Computed values

According to ωB97M-V//r2SCAN+rVV10, the reaction Mg* + 2 Cl* + NH3(g) → Mg vacancy + MgCl2(NH3)(g) at a top Mg atom (originally bonded to 5 Cl) on MgCl2(10-14) (1.56 nm² cell) (remark: not checked against measurements) has an energy of the overall reaction per atom removed of 2.12 eV.
At the CCSD(T)//ωB97X-D3(BJ) level, gaseous LaH(OMe)2 (name: hydridodimethoxolanthanum) (remark: not checked against measurements) shows a vertical ionization energy of 8.17 eV, an adiabatic ionization energy (AIE) including structural rearrangement of the cation of 6.90 eV, an EA (vertical) of 0.48 eV, an EA (adiabatic) of 0.55 eV and an anion vertical electron detachment energy (VEDE) of 0.66 eV.
At the PBEsol level, the loosely packed step along the [11-2] direction on the (111) facet of cubic iridium (Ir) (space group Fm-3m) (Ir atom coordinated by 11 atoms within 3.25 Å, non-reconstructed (132) vicinal with single-height steps separating terraces of width 5.4 Å) shows a z − z_bulk (z along the outward normal of the vicinal surface) of 0.06 Å, a mean signed deviation of bond lengths from their bulk values of -0.2 % and a centre of gravity of the occupied d states referenced to the Fermi energy of -3.65 eV.
According to r2SCAN, the Σ29 (423)[11-2] symmetric tilt grain boundary in rock-salt MgO (remark: from thin grains and few k-points, so it can be tenths of an eV off) has a calculated E_gap of 3.99 eV.
At the r2SCAN level, orthorhombic Lu3Ir3Ga8 (space group Immm) (crystal structure from r²SCAN, cell edges a, b, c in order of increasing length) shows a ρ₀λ product along a (constant mean free path approximation) of 16.7 ×10⁻¹⁶ Ω m², a ρ₀λ product along b (constant mean free path approximation) of 19.7 ×10⁻¹⁶ Ω m², a (ρ₀λ)_c, constant mean free path of 33.8 ×10⁻¹⁶ Ω m² and a resistivity-mean free path product ρλ in the constant-λ approximation (from the orientationally averaged conductivity) of 21.4 ×10⁻¹⁶ Ω m².
At the r2SCAN level, a F_i center in wurtzite gallium(III) nitride (M_tot = 0 μ_B at q = +1, M_tot = 1 μ_B at q = 0) (remark: one charge is never the lowest (negative U); one vibration describes it poorly; from an extrapolated curve; such values missed their lab check) shows an electron–phonon coupling strength (Huang–Rhys factor) in charge state +1, from the geometry of charge state 0 of 36 and an electron–phonon coupling strength (Huang–Rhys factor) in charge state 0, from the geometry of charge state +1 of 97.
At the transition-state theory on optB88-vdW//r2SCAN+rVV10 level, H2O adsorbed on a full inhibitor layer of benzaldehyde (bound by benzaldehyde → C7H5O* + ½ H2; 2.0 per nm²) on clean (110) facet of W (cell footprint 1.48 nm², gas pressure set to 10 Pa) (remark: r2SCAN+rVV10 missed its lab check on layers' densities and losses; includes a rearrangement of the surface) shows a log10 θeq of the intact molecule at 250 °C, neglecting reactions of -9.4.
At the PBE0-D3(BJ)//ωB97X-D3(BJ) level, the gas-phase reaction WO2Cl2 + SiH3N(CH3)2 → WO2(N(CH3)2)Cl + SiH3Cl (remark: not checked against measurements) shows an activation enthalpy ΔH‡ at 298 K for the singlet pathway from isolated reactants of 7.2 kJ mol⁻¹.
According to HSE06 on r2SCAN geometries, an In atom (with a share of the trapped electrons; neighbours O at 2.17, 2.20, 2.22 and 2.25 Å; nearest metal In at 2.84 Å; 2.03 Å from the defect) at an O vacancy (charge 0; the missing O was bonded to 2 In, 1 Ga and 1 Zn; nearest metals In at 2.0 Å, In at 2.1 Å, Ga at 2.4 Å, Zn at 2.4 Å and In at 3.2 Å) in InGaZnO4 in the amorphous state (remark: such values missed their lab check, which had only other elements; a learned potential made the glass; the sign means little, as η is near 1) has a ¹¹⁵In NMR quadrupolar coupling parameter C_Q of -211 MHz and a η (EFG) of 0.99.
According to PBEsol, the band of the Si-N stretch of NH2 bonded to Hf and Si (mixed with the motion of the slab's own bonds; one mode per cell) at the reacting site after the step N-H* + Hf(NEtMe)4 → N-Hf(NEtMe)3* + HNEtMe on β-Si3N4(0001) with 6.0 NH2 and 6.0 NH per nm² (1.5 nm² cell) (remark: not checked against measurements; the product may have lower forms) has an IIR per cell (E ⊥ surface) of 75 km/mol.
At the r2SCAN+rVV10 level, a cell of 16 MgO formula units in the NaCl structure with 5 Be substituting for Mg (single SQS, zero stress, space group P1) (remark: not checked against measurements) shows a calculated band-gap energy of 5.60 eV.
At the r2SCAN+rVV10 level, a rearranged, otherwise clean β-Ga2O3(010) slab with HCl adsorbed at an areal density of 15.3 nm⁻² (1.37 nm² supercell) (remark: a rebuilt layer, which a real surface needn't reach) shows a mean atoms-in-molecules (AIM) charge by Bader partitioning for added Cl with Ga coordination number 1 of -0.61 e and a mean Cl-Ga bond length for added Cl bonded to 1 Ga of 2.189 Å.
According to HISS, a regular Si-Si bond near the interface of Si4O5N2 on Si(001) (1.0 Å into the Si from interface 1, total charge 0, reaction: among the atoms of Si-Si + HCl, a step that breaks Si-Si and Cl-H and forms Si-H, Si-Cl and Si-H) (remark: one path at one site in one model; a more direct path may be much lower; not checked against measurements) has a ΔE‡ (forward) of 1.29 eV and a reverse activation energy of 0.98 eV.
At the PBEsol at r2SCAN's lattice level, a H_i-Pt_Si pair in diamond cubic silicon (space group Fd-3m) (Cs geometry, charge q = 0) shows a bond length r(H–Pt) at the defect centre (64-site cell, one-point Brillouin-zone sampling) of 1.637 Å.
According to optB88-vdW//r2SCAN+rVV10, the reaction [C2H3O2]* + Mo(MeCp)(CO)2(NO) → [C2H3O2]Mo(MeCp)(CO)(NO)* + CO (Mo(MeCp)(CO)2(NO) = dicarbonyl(methylcyclopentadienyl)(nitrosyl)molybdenum) at a full inhibitor layer of acetic acid (bound by AcOH → C2H3O2* + ½ H2; 5.6 per nm²) on pristine (100) surface of TiN (surface cell area 1.78 nm²) (remark: not checked against measurements; other bonds change too) has a reaction energy to the adsorbed products, relative to the separated reactants of 1.34 eV and an E(separated products) − E(separated reactants) of 1.54 eV.
According to PBEsol, ZnO in the B4 (wurtzite) structure ((0001) layer under equibiaxial strain of -2%, domain-wall-free polarity inversion through the h-BN-like layered structure) (remark: not checked against measurements) has an energy barrier for polarization reversal of 367.3 meV per formula unit.